Calculated properties

Fe2LaSi in R3m, neutral V_Fe defect (site 2 of 2), supercell of 32 atoms by DFT-PBEsol (remark: doubtful) => net spin magnetization integrated over the cell 14.49 μB